Calculated properties

## orthorhombic Al$_{4}$Pt$_{7}$Pd$_{5}$ (Amm2)
PET-OMat-S (machine-learned potential) results
polycrystalline transverse sound velocity: 2.134 km/s
Θ$_{D}$ (elastic): 289.5 K

## orthorhombic W$_{6}$Nb$_{5}$Ta$_{3}$ (Amm2)
PET-MAD-S 1.6 (machine-learned potential) results
polycrystalline transverse sound velocity: 2.051 km/s
Θ$_{D}$ (elastic): 265.7 K

## triclinic Ag$_{3}$CuGe$_{2}$S$_{6}$ (P1)
PET-OMAD-S (machine-learned potential) results
polycrystalline transverse sound velocity: 1.880 km/s
Θ$_{D}$ (elastic): 230.8 K

## monoclinic BiAc$_{2}$Li$_{4}$Rb$_{2}$Sb$_{3}$ (Cm)
r2SCAN results
polycrystalline transverse sound velocity: 1.958 km/s
Θ$_{D}$ (elastic): 201.0 K

## monoclinic LiNa$_{3}$Fr$_{2}$P$_{2}$ (Pm)
PBEsol results
polycrystalline transverse sound velocity: 1.341 km/s
Θ$_{D}$ (elastic): 143.6 K

## tetragonal Mg$_{2}$La$_{8}$SrBa (I4/mmm)
SevenNet-l3i5 (machine-learned potential) results
polycrystalline transverse sound velocity: 1.072 km/s
Θ$_{D}$ (elastic): 107.9 K

## orthorhombic InAlBa$_{3}$O$_{6}$ (Cmcm)
MACE-MPA-0 (machine-learned potential) results
polycrystalline transverse sound velocity: 2.631 km/s
Θ$_{D}$ (elastic): 343.8 K

## monoclinic InLaCa$_{2}$Se$_{2}$S$_{2}$ (P2/m)
MACE-MPA-0+D3(BJ) (machine-learned potential) results
polycrystalline transverse sound velocity: 2.268 km/s
Θ$_{D}$ (elastic): 253.1 K

## cubic Al$_{4}$Ru$_{5}$Co$_{3}$Ta$_{4}$ (P$\bar{4}$3m)
PET-OMat-S (machine-learned potential) results
polycrystalline transverse sound velocity: 2.938 km/s
Θ$_{D}$ (elastic): 403.0 K

## Mg2Zn4S5Se (P1)
MACE-MPA-0 (machine-learned potential) results
polycrystalline transverse sound velocity: 2.726 km/s
Θ$_{D}$ (elastic): 325.4 K

## monoclinic Pd$_{4}$LaSr$_{3}$As$_{4}$ (C2/m)
SevenNet-0 (machine-learned potential) results
polycrystalline transverse sound velocity: 1.855 km/s
Θ$_{D}$ (elastic): 216.1 K

## orthorhombic PbBiPd$_{14}$As$_{4}$ (Cmmm)
MACE-MPA-0 (machine-learned potential) results
polycrystalline transverse sound velocity: 1.743 km/s
Θ$_{D}$ (elastic): 225.8 K

## tetragonal Ga$_{4}$Ge$_{2}$SeS (I$\bar{4}$)
r2SCAN results
polycrystalline transverse sound velocity: 2.762 km/s
Θ$_{D}$ (elastic): 321.4 K

## orthorhombic Al$_{4}$Au$_{2}$PtPdCa$_{2}$ (Amm2)
HSE06 results
polycrystalline transverse sound velocity: 1.629 km/s
Θ$_{D}$ (elastic): 202.8 K

## tetragonal Ni$_{2}$Ru$_{4}$Sc$_{5}$Hf (I4/mmm)
MACE-MPA-0 (machine-learned potential) results
polycrystalline transverse sound velocity: 2.914 km/s
Θ$_{D}$ (elastic): 380.7 K

## monoclinic NaSO$_{2}$Br (P2$_{1}$/m)
PBEsol results
polycrystalline transverse sound velocity: 1.163 km/s
Θ$_{D}$ (elastic): 141.7 K